First-principles data

MgBeSi2P4 [I-4, no. 82], P monovacancy by r2SCAN with HSE06 band edges (remark: further charges may be stable) => photoluminescence linewidth at 300 K for recombination of a conduction-band electron with the defect in charge state +1 0.29 eV
zinc-blende CdTe [F-43m], F on Te's site by r2SCAN+rVV10 with HSE06 band edges => emission bandwidth at 300 K for hole capture by a center of charge -1 0.34 eV
ordered CaZr0.5Ti0.5SiO5 [P-1, no. 2], P at the Si position by r2SCAN with HSE06 band edges (remark: further charges may be stable) => emission bandwidth at 300 K for hole capture by a center of charge 0 0.71 eV
CaF2 [Fm-3m], O on F's site by DD-RSH-CAM => emission bandwidth at 300 K for hole capture by a center of charge -1 0.85 eV